When the reaction O-GeH3* + NH3 → O-GeH2(NH2)* + H2 (co-reactant's ligand exchange; following O-H* + Ge2H6 → O-GeH3* + GeH4; the grafted Ge is bonded to one O of the surface; GeH3 = germyl) on (101)-oriented alpha-cristobalite SiO2 with a silanol number of 4.9 OH/nm2 (all single silanols) (1.63 nm² supercell) is calculated with r2SCAN+rVV10 (remark: charges from the smooth valence density), the Bader charge QB (reacting O, TS) is -1.50 e, the Bader charge QB (reacting Ge, TS) is 1.78 e and the Bader charge QB (reacting N, TS) is -1.39 e.